HSE predicts that Y2NiF8 (space group #12) has an a of 9.433 angstrom, a cell parameter along the b axis of 7.051 angstrom, a unit-cell edge length c of 4.590 angstrom, a density of 4.462 g cm⁻³, an average nearest-neighbour interatomic distance of 2.058 angstrom and a conventional unit cell angle β of 108.7 deg.
r²SCAN predicts that a Zr dopant on a Ti site in TiTaN (space group #156) (doped with 11.1% zirconium) has an a of 3.042 angstrom, a unit-cell edge length c of 4.868 angstrom, a mean distance between the dopant and its 3 nearest neighbours of 2.188 angstrom and a relative variation of the volume per atom of 1.740 %.
r²SCAN predicts that a Sc dopant on a Cu site in stannite-type Cu2CdSiTe4 (substituted fraction x = 1/8) has an a of 6.202 angstrom, a unit-cell edge length c of 12.04 angstrom, a mean distance between the dopant and its 4 nearest neighbours of 2.800 angstrom and a relative variation of the volume per atom of 3.375 %.
HSE gives K2AuAgO4 (space group #38) an a of 5.921 angstrom, a cell parameter along the b axis of 4.369 angstrom and a unit-cell edge length c of 12.06 angstrom.
r²SCAN predicts that ScCu2Zn10 (space group #2) has an a of 4.948 angstrom, a cell parameter along the b axis of 6.585 angstrom and a unit-cell edge length c of 6.606 angstrom.
HSE predicts that V substituting for S in monazite-type CaSO4 (space group P21/c) (1 in 4) has an a of 6.513 angstrom, a cell parameter along the b axis of 6.947 angstrom, a unit-cell edge length c of 8.192 angstrom, a mean distance between the dopant and its 4 nearest neighbours of 1.705 angstrom and a relative variation of the volume per atom of 3.453 %.
r²SCAN gives Zr6AuBi2 (space group #157) an a of 7.911 angstrom and a unit-cell edge length c of 3.834 angstrom.
GGA-PBEsol gives CsP2H3O6 (space group #2) an a of 7.441 angstrom, a cell parameter along the b axis of 7.569 angstrom and a unit-cell edge length c of 7.889 angstrom.
r²SCAN predicts that In3Al2N3P2 (space group Cm) has an a of 18.58 angstrom, a cell parameter along the b axis of 3.610 angstrom, a unit-cell edge length c of 5.134 angstrom, a density of 4.994 g cm⁻³, an average nearest-neighbour interatomic distance of 2.091 angstrom and a conventional unit cell angle β of 104.0 deg.
r²SCAN gives InGa2AlSb4 (space group I-42m) an a of 6.246 angstrom and a unit-cell edge length c of 12.51 angstrom.
GGA-PBEsol gives VGe2 (space group I4/mmm) an a of 3.238 angstrom, a unit-cell edge length c of 8.167 angstrom, a density of 7.610 g cm⁻³, an average nearest-neighbour interatomic distance of 2.631 angstrom and a minimum interatomic distance of 2.627 angstrom.
HSE predicts that Ca2AsH (space group #129) has an a of 4.415 angstrom, a unit-cell edge length c of 8.219 angstrom, a density of 3.235 g cm⁻³, an average nearest-neighbour interatomic distance of 2.441 angstrom and a minimum interatomic distance of 2.223 angstrom.